formula  space group  case  functional  result
C₂GaInMn₆  Fm3̄m  +2% [001] uniaxial strain, lateral dimensions fixed  DFT-r2SCAN  average distance from each atom to its closest neighbor 2.187 Å; shortest C–X distance (X in the first shell) 2.012 Å; longest C–X distance (X = first-shell neighbor) 2.053 Å
AgZn₂Zr  Amm2  -  DFT-PBEsol  room-temperature resistivity 33.6 uOhm cm